Computed values

formula; space group; system; theory; remark; result
cubic trinickel silicide (Ni3Si); Pm-3m, no. 221; migration of the I interstitial, host Si pushed off its site and replaced by I in the relaxed initial state; PBEsol on rescaled r2SCAN geometries; "not checked against measurements; the lowest interstitial has a host atom off its site, which may take a high barrier to reach; the whole cell distorts with the interstitial, so it may depend much on the cell's size; the small cell strains the interstitial, raising its energy; the small cell strains the saddle, raising its energy; a lower path may have been missed; reaching this path from the most stable site may cost more"; "migration barrier for diffusion in three dimensions (without zero-point energy) 2.00 eV; migration barrier for diffusion in three dimensions (with zero-point energy from r2SCAN) 1.99 eV"
aluminium nitride (AlN); -; Ga–B defect pair (Ga(Al)–B(Al)), +1 charge state, S = 1/2, symmetry close to C1; DD-PBE0 on HSE06 geometries; -; "net spin on all the Al atoms 0.01 electrons; net spin on all the B atoms 0.00 electrons; net spin on all the Ga atoms 0.00 electrons; net spin on all the N atoms 0.99 electrons"
B–N bond breaking in the BN model cluster B(NH2)2–NHB(NH2)2 by F⁻ in water; -; 3 extra explicit H2O, [etchant] = 1 M, associative pathway; ωB97M-V/SMD//B3LYP-D4; this method missed its lab check; "electronic energy of the reactant complex relative to the separated reactants -44.0 kJ/mol; electronic energy of the first transition state relative to the separated reactants (B-F forms) 20.3 kJ/mol; electronic energy of the first intermediate relative to the separated reactants (adduct) 3.3 kJ/mol; electronic energy of the second transition state relative to the separated reactants (H transfer) 39.2 kJ/mol; electronic energy of the second intermediate relative to the separated reactants (adduct) 18.3 kJ/mol; electronic energy of the third transition state relative to the separated reactants (B-N breaks) 52.3 kJ/mol"
clean Ta(110) single-crystal surface; -; ordered monolayer of the phosphonic acid C12H27O3P (R-PO(OH)2 → RPO3H* + ½ H2, R = dodecyl); BEEF-vdW on rev-vdW-DF2 geometries; "not checked against measurements; a small difference, which magnifies errors"; "reaction energy per added molecule (on going from 3.72 to 4.35 per nm², negative if favourable) -3.8 eV; reaction energy per added molecule (on going from 4.35 to 5.21 per nm², negative if favourable) -1.3 eV"
hexagonal titanium carbosilicide (Ti3SiC2); P63/mmc, no. 194; vacancy-assisted Ta migration, starting from an Ta_Si–V_Si pair, whose minimum-energy arrangement puts Ta on the Ti sublattice; RPBE on r2SCAN geometries; "not checked against measurements; the host rearranges differently round the pair and the lone vacancy"; solute-vacancy binding energy (positive if they attract) 0.08 eV
hydroxylated monoclinic HfO2(001), with 7.6 bridging OH per nm²; -; N atom (bonded to H and 2 C, and to Hf of the surface) of intact adsorbed HNMe2, coverage 0.95 per nm²; r2SCAN on r2SCAN+rVV10 geometries; -; "Bader charge of N (ground state) -1.20 e; Bader charge of N (with the core hole, counting its charge) -1.21 e; adsorbate's gain of Bader electrons with the core hole (which overstates the charge transfer) 0.16"
clean rutile TiO2(110) surface; -; Cl atom (bonded to Ti of the surface) of the adsorbed product of the step TiCl4 → TiCl3* + Cl*, θ = 0.87 nm⁻²; HSE06 ΔSCF on r2SCAN+rVV10 geometries; "its lab check passed, but had no case like this; the product may have lower forms"; core-level Cl 2p3/2 binding energy (from the vacuum level of the adsorbate-free surface, calibrated to one measured line) 204.02 eV
Al/Al(111), single adatom at an A-type step with alternating Al and Ag edge atoms; -; -; transition-state theory on RPBE with r2SCAN+rVV10's prefactor; "the same calculation in r2SCAN+rVV10 missed its lab check on barriers; the adatom is metastable, as it's lower once it enters or rearranges the surface; the added element's arrangement is assumed"; "rate per path of descending the step by a hop (25 °C) 750000 s⁻¹; rate per path of descending the step by a hop (100 °C) 1.5e+07 s⁻¹; rate per path of descending the step by a hop (250 °C) 4.6e+08 s⁻¹; rate per path of descending the step by a hop (400 °C) 3e+09 s⁻¹"
gallium monoarsenide (GaAs); -; vacancy–Ga defect pair (V(As)–Ga(As)), ground-state structure at each charge state q; DD-r2SCAN; -; "lowest principal value of the elastic dipole (positive if it expands the crystal) (charge +1, Fermi level at the valence band top) 6.5 eV; middle principal value of the elastic dipole (positive if it expands the crystal) (charge +1, Fermi level at the valence band top) 11.7 eV; highest principal value of the elastic dipole (positive if it expands the crystal) (charge +1, Fermi level at the valence band top) 12.6 eV"
pristine wurtzite ZnO(10-10); -; Cl atom (bonded to 2 Zn of the surface) of reacted MoO2Cl2 (split into ClMoO2 (on O and Zn) and Cl (on Zn)), θ = 0.75 nm⁻²; r2SCAN on r2SCAN+rVV10 geometries; other products may be lower; "Bader charge of Cl (ground state) -0.58 e; Bader charge of Cl (with the core hole, counting its charge) 0.07 e; adsorbate's gain of Bader electrons with the core hole (which overstates the charge transfer) 0.32"
4H-SiC(0001) slab with one OH adsorbed on every first-layer Si atom; -; "band of the O-H stretch of hydrogen-bonded OH bonded to Si (the highest in wavenumber of 3 such; one mode per cell) at the reacting site after the step O-H* + Hf(NMe2)4 → O-Hf(NMe2)3* + HNMe2, 1.0 nm² surface cell"; rev-vdW-DF2; "an idealized termination; the product may have lower forms"; harmonic wavenumber 3485 cm-1
clean Ru(0001) single-crystal surface; -; ordered monolayer of the amine C18H39N (R-NH2 → RNH2*, R = octadecyl), grafting density 5.29 molecules/nm², 1 per simulation cell; rev-vdW-DF2; "this kind of calculation missed its lab check; such changes were mostly too negative"; change in work function on coating -3.21 eV
SrZrO3 perovskite (2 Nb_Zr + 1 Sr vacancy per 8 f.u.); -; minimum-energy configuration among those sampled, fully optimized, P1 symmetry, a ≤ b ≤ c in pseudocubic notation; LDA; "the same calculation in r2SCAN+rVV10 missed its lab check; the cell is polar, so this may be a frozen ferroelectric's response"; "soft-mode frequency along a 85 cm-1; soft-mode frequency along b 217 cm-1; soft-mode frequency along c 194 cm-1; soft-mode share of the ionic permittivity along a 0.11; soft-mode share of the ionic permittivity along b 0.18; soft-mode share of the ionic permittivity along c 0.11"
hydroxylated α-cristobalite SiO2(101) (single silanols, 4.9 OH/nm²); -; band of the O-H stretch of hydrogen-bonded OH bonded to Hf and Si (one mode per cell) at the reacting site before the step O-HfCl3* + glycol → O-HfCl2(OCH2CH2OH)* + HCl (earlier: HfCl4 binds at O-H and loses Cl as HCl), 1.6 nm² surface cell; PBEsol; "not checked against measurements; rough, from few k-points"; infrared intensity (per cell, summed over both in-plane directions) 860 km/mol
amorphous ternary oxide containing indium and zinc in a mole ratio of 5 to 1; -; "In atom (bonded to 6 O; 3.80 Å from the defect) at interstitial H (charge -1; as a hydroxyl; nearest metals Zn at 2.4 Å, Zn at 2.4 Å, Zn at 2.5 Å, In at 2.5 Å and In at 3.1 Å)"; HSE06 on r2SCAN geometries; "such values missed their lab check, which had only other elements; a learned potential made the glass; metals trap two of the electrons, and in HSE06 such forms are almost never as stable as charge +1; includes a lasting rearrangement of the glass"; quadrupole coupling C_Q of ¹¹⁵In -139 MHz
amorphous ternary oxide containing indium and zinc in a mole ratio of 1 to 2; -; "O atom (bonded to 1 In and 2 Zn; to 1 In and 3 Zn without the defect; 2.16 Å from the defect) at an O vacancy holding one H (charge +1; as H on metal; the missing O was bonded to 1 In and 3 Zn; nearest metals Zn at 1.9 Å, Zn at 1.9 Å, In at 2.4 Å, Zn at 2.8 Å and In at 3.0 Å)"; r²SCAN; "not checked against measurements; a learned potential made the glass; includes a lasting rearrangement of the glass; without the cell's charged background, about 0.2 eV higher per unit of positive charge; with the core hole its sign may differ"; "initial-state O 1s binding-energy shift (relative to its element's mean in the defect-free film) -0.32 eV; initial-state O 1s binding-energy shift (relative to the same atom without the defect) -0.19 eV"
amorphous In2O3; -; "O atom (bonded to 4 In; 3.24 Å from the defect) at an O vacancy (charge 0; the missing O was bonded to 4 In; nearest metals In at 1.9 Å, In at 2.1 Å, In at 2.3 Å, In at 2.8 Å and In at 3.9 Å)"; r²SCAN; "not checked against measurements; a learned potential made the glass; the structure isn't a minimum in HSE06; it may ionize in a larger cell; with the core hole its sign may differ"; "initial-state O 1s binding-energy shift (relative to its element's mean in the defect-free film) 0.14 eV; initial-state O 1s binding-energy shift (relative to the same atom without the defect) -0.05 eV"
zinc-blende InP; F-43m; In on P's site, charge 0, spin 1, about C3v symmetry, nucleus: P with 4 In at 2.53 to 2.56 Å, 4.34 Å from the atom with the most spin, mean of 3 alike; PBEsol on HSE06 geometries; "the isotropic part lacks core polarization; in a test radical the isotropic part was over 25% off the all-electron value"; "isotropic ³¹P hyperfine coupling a 11.6 MHz; axial ³¹P hyperfine coupling b (A∥ = a + 2b) 5.53 MHz"
cubic titanium(IV) carbide (TiC); Fm-3m, no. 225; O bound to the Ti vacancy; r²SCAN; "not checked against measurements; the lone vacancy reconstructs, with host C displaced off the lattice sites"; "log10 of the vacancies per host atom needed to trap half of the O (100 °C) -53.3; log10 of the vacancies per host atom needed to trap half of the O (400 °C) -29.4; log10 of the vacancies per host atom needed to trap half of the O (800 °C) -18.3"
tetragonal moly disilicide (MoSi2); I4/mmm, no. 139; Ir dissolved, chemical potentials bounded by the elemental phases or spontaneous vacancy formation, competing compounds not considered; RPBE on r2SCAN geometries; "the same calculation in r2SCAN missed its lab check; may not be converged with the cell's size; this route is in doubt"; "equilibrium activation energy of diffusion by Mo vacancies, from its most stable site (Mo-rich) 8.99 eV; equilibrium activation energy of diffusion by Si vacancies, from its most stable site (Mo-rich) 2.50 eV; equilibrium activation energy of diffusion by Mo vacancies, from its most stable site (Si-rich) 7.61 eV; equilibrium activation energy of diffusion by Si vacancies, from its most stable site (Si-rich) 5.26 eV"
Na/Nb co-doped BaTiO3 perovskite (1 Na replacing Ba and 1 Nb replacing Ti per 8 f.u.); -; one special quasirandom structure relaxed to zero stress, space group R3m, pseudocubic a ≤ b ≤ c; PBEsol; the same calculation in PBEsol on the r2SCAN+rVV10 structure missed its lab check; "optical permittivity along a 5.94; optical permittivity along b 5.94; optical permittivity along c 5.94"
hexagonal La2O3; P-3m1; Ti on La's site, net spin 1 μB at charge 0 and 0 μB at charge -1, in a metastable form at charge 0; HISS + one-dimensional multiphonon theory with HSE06 coupling; "the spin is unsure; a lower electronic state was found; one vibration describes it poorly; such values missed their lab check badly, and real capture can be far faster"; direct multiphonon capture cross-section at 300 K (electron capture at charge 0) 1.7e-19 cm²
α-aluminum(III) oxide; R-3c, no. 167; Cl–C defect pair (Cl(O)–C(O)), charge 0, spin 1/2, about C1 symmetry, nucleus: Al with 5 O at 1.84 to 2.22 Å and 1 C at 1.97 Å, 1.97 Å from the atom with the most spin; DD-PBE0 on HSE06 geometries; the isotropic part lacks core polarization; "isotropic ²⁷Al hyperfine coupling a 29.6 MHz; axial ²⁷Al hyperfine coupling b (A∥ = a + 2b) 4.54 MHz"
β-trisilicon tetranitride; P63/m, no. 176; vacancy–Ti defect pair (V(N)–Ti(Si)), charge +3, on the N site with 3 Si at 1.73 Å, atom: Ti with 4 N at 1.85 to 2.27 Å, part of the defect; r2SCAN ΔSCF; such values missed their lab check, which had only other elements; initial-state part of the Ti 2p shift (relative to Ti on Si's site at charge 0) 2.20 eV
Pt_6 cluster supported on a MoSe2 monolayer; -; before reaction with the surface; rev-vdW-DF2; the same calculation in r2SCAN+rVV10 missed its lab check; energy of the heaped or upright form less the flat-lying form -1.01 eV
reaction of SiH2I2 with SiH2Cl2 to form SiH2ISiHCl2 and HI in the gas phase; -; -; PBE0-D3(BJ)//ωB97X-D3(BJ); not checked against measurements; reaction enthalpy at 298 K 68.4 kJ/mol
germanium (Ge); -; N-vacancy complex (V(Ge)–N(Ge)), measured cell parameters, net charge 0, electron spin 1/2, defect symmetry close to Cs; r2SCAN on HSE06 geometries; "probably depends on the cell's size; sensitive to the k-mesh"; "net spin on all the Ge atoms 1.00 electrons; net spin on all the N atoms 0.00 electrons"
(001)-oriented polar orthorhombic Hf0.5Zr0.5O2 (space group Pca2_1) between short-circuited titanium-terminated TiN(111) electrodes; -; 8 cation planes thick, ordered alloy, at +1% biaxial strain, rock-salt TiN strained to fit the film, abrupt single-domain model, polarization counted from cubic fluorite, planes counted from the interface that the polarization points away from; r2SCAN+rVV10; not checked against measurements; "out-of-plane polar cation-anion offset in cation plane 2 0.26 Å; out-of-plane polar cation-anion offset in cation plane 3 0.27 Å; out-of-plane polar cation-anion offset in cation plane 4 0.27 Å; out-of-plane polar cation-anion offset in cation plane 5 0.27 Å; out-of-plane polar cation-anion offset in cation plane 6 0.27 Å; out-of-plane polar cation-anion offset in cation plane 7 0.26 Å"
gas-phase abstraction Cu(P(CH3)3)(acac) + O → Cu(P(CH2)(CH3)2)(acac) + OH; -; acac: acetylacetonate; transition-state theory with Eckart tunneling on PBE0-D3(BJ)//ωB97X-D3(BJ); "not checked against measurements; in ωB97M-V at 300 °C it's limited by collisions, so only an upper bound; overstated, as the saddle lies below the reactants; the pair may be trapped as a complex"; "log10 of the rate constant in cm³ molecule⁻¹ s⁻¹ (100 °C, high-pressure limit) -9.2; log10 of the rate constant in cm³ molecule⁻¹ s⁻¹ (200 °C, high-pressure limit) -9.2; log10 of the rate constant in cm³ molecule⁻¹ s⁻¹ (300 °C, high-pressure limit) -9.2; log10 of the rate constant in cm³ molecule⁻¹ s⁻¹ (400 °C, high-pressure limit) -9.1"
amorphous Ta2O5 surface with a coverage of 4.7 OH/nm²; -; etch step *Ta + *OH + HF(g) + H2O(g) → *Ta-F + H2O(g) + H2O(g) (HF turning OH into H2O, with H2O as the proton's relay), at a site with one Ta that starts bonded to O at 1.88, O at 1.89, O at 1.90, O at 1.91 and O at 2.05 Å, 1.27 nm² cell; r2SCAN+rVV10; "one patch of a glass that a learned potential made; the surface is metastable, as it has a lower form"; "highest occupied level of the slab (before the step, relative to vacuum) -6.64 eV; lowest unoccupied level of the slab (before the step, relative to vacuum) -2.91 eV; highest occupied level of the slab (after the step, with any gaseous product gone, relative to vacuum) -7.04 eV; lowest unoccupied level of the slab (after the step, with any gaseous product gone, relative to vacuum) -3.32 eV"
ScF3(100) slab at its fivefold-coordinated site; -; ligand transfer F* + BCl3 → Cl* + BFCl2, which hands Cl to a top Sc atom (originally bonded to 5 F), 1.62 nm² supercell; RPBE//r2SCAN+rVV10; "r2SCAN+rVV10 missed its lab check on barriers; a higher saddle may lie on the way; a lower path may exist; a more strongly bound state lies off this path"; overall barrier (largest rise from any state to a later one, desorption included) 0.27 eV
R3m InGaZnO4 with 11.1% of the Zn atoms replaced by Sb (1.4×10²¹ cm⁻³); -; Ga/Zn layer-ordered crystal, periodic neutral dopants on Cs sites, pristine r2SCAN cell, no SOC; TASK on r2SCAN geometries; "the same calculation in HSE06 missed its lab check; another form is close in energy, and other methods may prefer it"; "Fermi level above the valence band edge 4.100 eV; rise of the absorption edge 1.444 eV; optical effective mass of the electrons 0.521 m_e; unscreened plasma energy 1.90 eV"